First-principles data

lonsdaleite silicon, [11-20] axis strained uniaxially by +1%
functional: PBE
energy relative to the unstrained cell: 1.028 meV/atom
uniaxial stress, positive in tension: 1.611 GPa

rutile tin dioxide [P4_2/mnm, No. 136], -3% (001) biaxial strain
functional: PBEsol+D3
energy relative to the unstrained cell: 19.65 meV/atom
mean in-plane stress, positive in tension: -8.767 GPa